DFT results

triclinic Cu3Pt5 in P1, No. 1 by HSE12 → D(E) averaged from about 0.4 eV below to about 0.4 eV above EF 0.476 states/eV per atom